Q: What does PBEsol give for ScLuO3 [P3m1]?
A: The atomic volume is 11.5 Å^3/atom.

Task: estimate the PBEsol result for CoNi3Si8 [Cmmm] (+1.6% uniaxial strain along [010]).
Answer: atomic volume 12.8 Å^3/atom

Q: What does SevenNet-0 (machine-learned potential) give for GeSc2Te4 [No. 119]?
A: The atomic volume is 29.6 Å^3/atom.

Q: What does LDA give for GeBi2Sb2Te7 [P3m1] (-3% biaxial strain in the (0001) plane)?
A: The atomic volume is 29.4 Å^3/atom.

Task: estimate the PBEsol result for Ni7Co2Fe3 [No. 38] (+2% uniaxial strain along [001]).
Answer: atomic volume 10.7 Å^3/atom

Task: estimate the PET-MAD-S 1.6 (machine-learned potential) result for Al2GaNSb2 [No. 156].
Answer: atomic volume 22.4 Å^3/atom

Task: estimate the PBE result for Sr3Zr2NbO9 [P-3m1] (+2.25% uniaxial strain along [11-20]).
Answer: atomic volume 14.2 Å^3/atom

Task: estimate the PET-OMat-S (machine-learned potential) result for WZr2HfF12 [No. 166] (remark: doubtful: it relaxed to a cell whose proportions differ from the given one's by over 8%).
Answer: atomic volume 18.8 Å^3/atom